Sc2Ge2S7 in C2/m, #12
functional: MACE-MPA-0 (machine-learned potential)
ΔE_f: -0.86 eV/atom

AlCu2Sc2 in Immm, #71
functional: DFT (PBEsol)
bulk modulus: 98 GPa

Ta3Nb4Fe in P4/mmm, no spin
functional: DFT (r2SCAN)
N(E) within ~0.4 eV of E_F: 1.016 states/eV per atom

Cu5AgNi2 in Pmm2, #25
functional: DFT (LDA)
N(E) within ~0.2 eV of E_F: 0.499 states/eV per atom